Calculated properties

Crystal  Space group  Case  Method  Remark  Result
a bilayer of GaSe-type GaInS2 (S-In-Ga-S from the bottom) on HfSe2 in AbC BaaB stacking  -  sites lettered from the bottom, anions in capitals, strained to a common lattice  optB86b-vdW  not checked against measurements  change in electrostatic potential from the bottom vacuum to the top vacuum 262.3 mV; interlayer shear frequency ωS in the rigid-layer model 11.7 cm^-1; interlayer breathing frequency ωLB in the rigid-layer model 27.2 cm^-1
amorphous oxide of In and Ga in the atomic ratio 3:1  -  O atom (bonded to 2 In and 1 Ga; 3.94 Å from the defect) at an O vacancy (charge 0; the missing O was bonded to 2 In and 1 Ga; nearest metals In at 1.9 Å, In at 2.1 Å, Ga at 2.1 Å, In at 3.4 Å and In at 3.5 Å)  r²SCAN  not checked against measurements; a learned potential made the glass; it may ionize in a larger cell; with the core hole its sign may differ  O 1s XPS binding energy shift (initial-state approximation) referenced to the mean of all O sites in the defect-free film -0.12 eV; change in the atom's initial-state O 1s binding energy on introducing the defect -0.04 eV
rutile SnO₂(110), hydroxylated with 4.7 terminal OH/nm² and 4.7 bridging OH/nm²  -  reaction O-H* + SiH3(NiPr2) → O-SiH3* + HNiPr2 (first ligand exchange), in-plane supercell area 1.29 nm²  rev-vdW-DF2//r2SCAN+rVV10  not checked against measurements; sensitive to the slab's thickness  E_ads before reaction (negative = bound) -0.54 eV
InGaZnO₄ in the amorphous state  -  H atom (neighbours In at 1.79 Å (which has 4 O), In at 2.30 Å (4 O); nearest O at 2.61 and 2.76 Å) at an O vacancy with one H 2.3 Å away (charge -1; as H on metal; the missing O was bonded to 3 In and 1 Ga; the metals nearest to the vacant site are In at 1.9 Å, In at 1.9 Å, Ga at 2.1 Å, In at 2.6 Å and Ga at 3.6 Å)  HSE06 on r2SCAN geometries  such values missed their lab check, which had only other elements; a learned potential made the glass; it may ionize in a larger cell; metals trap two of the electrons, and in HSE06 such forms are almost never as stable as charge +1  C_Q (e²qQ/h) of ²H 0.051 MHz; EFG asymmetry parameter η 0.22
HfOF₂ (amorphous)  -  reaction Hf* + 4 F* + 4 Zn(C2H5)2(g) → Hf vacancy + Hf(C2H5)4(g) + 4 ZnF(C2H5)(g) at a top Hf atom (originally bonded to 6 F), 1.39 nm² slab cell  HSE06-D3(BJ)//r2SCAN+rVV10  r2SCAN+rVV10 missed its lab check on which materials etch; one site of one small amorphous model  overall reaction energy per removed atom 7.36 eV
Si(001) with an overlayer of HfO₂  -  Si atom (bonded to 3 Si at 2.31 to 2.36 Å and 1 Sb at 2.62 Å; bonded to the added Sb; 2.0 Å into the Si from the interface) at a Si dangling bond (backed by two Si and one O) with Sb in place of the Si (charge 0; 0.1 Å into the Si from the interface) in a stack  HSE  one small model of the interface  ground-state IAO charge of Si -0.13 e
H₂O₂ + Ti(NH₂)₃(NHTi(NH₂)₃) → Ti(NH₂)₄ + Ti(NH₂)₃(OOH) (in water)  -  1 M undissociated species in pure water, implicit solvent only  PBE0-D3(BJ)/SMD//B3LYP-D4  checked against only a few measurements  ΔG at 25 °C -43.0 kJ mol⁻¹
metathesis reaction BHCl₂ + SiH₄ → BH₂Cl + SiH₃Cl in the gas phase  -  -  transition-state theory with Eckart tunneling on PBE0-D3(BJ)//ωB97X-D3(BJ)  not checked against measurements  log₁₀[k∞(100 °C)/(cm³ molec⁻¹ s⁻¹)] -23.5; log₁₀[k∞(200 °C)/(cm³ molec⁻¹ s⁻¹)] -21.3; log₁₀[k∞(300 °C)/(cm³ molec⁻¹ s⁻¹)] -19.8; log₁₀[k∞(400 °C)/(cm³ molec⁻¹ s⁻¹)] -18.8
Y-substituted cubic SrTiO₃ (Pm-3m) ([Y] = 6.2×10²⁰ cm⁻³, 3.7% of Sr sites)  -  neutral dopants in a periodic supercell, undoped r2SCAN lattice parameters, without SOC  r²SCAN  the same calculation in HSE06 missed its lab check; forms that distort the whole host were lower  computed doping-induced band gap change between the host-like band edges 0.063 eV
wurtzite GaN  P63mc  Tc on Ga's site, charge +2, spin 1, about C3v symmetry, nucleus: N with 1 Tc at 1.92 Å and 3 Ga at 2.03 Å, 1.92 Å from the atom with the most spin  HSE  -  ¹⁴N Fermi contact hyperfine constant -0.91 MHz; ¹⁴N anisotropic hyperfine constant b (A∥ = a + 2b) -1.76 MHz; quadrupolar coupling constant CQ for nitrogen-14 0.72 MHz; EFG asymmetry parameter η 0.00; spin density integrated over the atom's Voronoi cell 0.096 electrons; Np↑ − Np↓ in the atom's PAW sphere 0.046 electrons
amorphous In-Ga-Zn oxide (In:Ga:Zn = 2:1:2)  -  Ga atom (bonded to 4 O; 2.88 Å from the defect) at an O vacancy holding two H (charge +2; as one H on metal and a hydroxyl; the missing O was bonded to 2 In and 1 Zn; nearest metals In at 1.8 Å, Zn at 2.5 Å, Zn at 2.7 Å, In at 2.8 Å and Zn at 3.2 Å)  LAK on r2SCAN geometries  such values missed their lab check; a learned potential made the glass; the structure isn't a minimum in HSE06; includes a lasting rearrangement of the glass  NQCC C_Q for Ga-71 -9.1 MHz
amorphous HfO₂ surface at a coverage of 6.7 F atoms per nm²  -  Cl atom (bonded to Cl) of intact adsorbed Cl2, areal coverage of 0.84 per square nanometer  r2SCAN ΔSCF on r2SCAN+rVV10 geometries  not checked against measurements; one small patch, and a learned potential made the glass; the surface is metastable, as it has a lower form; less sure, as electrons probably drifted into a level that the hole pulls down  chemical shift ΔEb of the chlorine 2p3/2 binding energy relative to chlorine bonded to chlorine in Cl₂ vapour -1.44 eV; final-state effect on the chlorine 2p3/2 core-level shift from chlorine bonded to another Cl atom in an isolated Cl₂ molecule -2.51 eV
beta-gallium(III) oxide  C2/m  Zn_Ga–Mg_Ga complex, q = -1, S = 1/2, 4-fold and 6-fold coordinated Ga sites with mean O–Ga distances of 1.84 and 2.00 Å, approximate C1 symmetry  DD-PBE0 on HSE06 geometries  -  spin population summed over all Ga atoms -0.01 electrons; spin population summed over all Mg atoms 0.00 electrons; spin population summed over all O atoms 1.01 electrons; spin population summed over all Zn atoms 0.00 electrons
initially bare monoclinic ZrO2(-111), then modified (O replaced by 2 Br: 6.8 per nm²)  -  recoil ejection of ZrBr3 from the surface, kick along the outward normal to the group ZrBr3 as a whole, which has 3 Zr-Br bonds to the surface and whose Zr lies 2.12 Å below the highest atom, 1.33 nm² cell at 0 K, one trajectory after a recoil of 2.348 eV  r2SCAN molecular dynamics  may be off, as the trajectory didn't conserve energy well  ΔE_pot(t = 44.04 fs) 0.27 eV; ΔE_pot(t = 95.04 fs) 0.57 eV; ΔE_pot(t = 149.04 fs) 0.71 eV; ΔE_pot(t = 218.04 fs) 1.02 eV; ΔE_pot(t = 305.03 fs) 1.32 eV; ΔE_pot(t = 416.03 fs) 1.15 eV
bond-breaking step that turns adsorbed SiH₃OCH(CH₃)₂ into adsorbed SiH₂OCH(CH₃)₂ plus hydrogen adatom on Si/Ti-terminated Ti₅Si₃(0001)  -  -  harmonic transition-state theory on optB88-vdW//rev-vdW-DF2  the same calculation in rev-vdW-DF2 missed its lab check on barriers; the saddle has no imaginary mode on a rigid slab; the program warned about an electronic state; the barrier may be too low, as DFT didn't follow the whole path; it probably has a faster way to split; the saddle is mainly another motion than the bond's breaking  log10 of the reaction probability per gas-surface collision at 300 °C 0.0
wurtzite AlN  P63mc  Ge on Al's site next to interstitial H, charge +1, spin 1/2, about Cs symmetry, nucleus: Ge with 4 N at 1.87 Å, part of the defect, 2.52 Å from the atom with the most spin  PBEsol on HSE06 geometries  this charge is never the stable one; the isotropic part lacks core polarization  isotropic ⁷³Ge hyperfine constant -3.52 MHz; ⁷³Ge dipolar hyperfine constant T (A∥ = a_iso + 2T) -0.27 MHz